SnS-type GeS monolayer, at +2% strain along the armchair axis with the other axis held, uniform polarization reversal at fixed lattice by DFT-PBEsol (remark: not checked against measurements) → polarization switching barrier 127.15 meV per 4-atom cell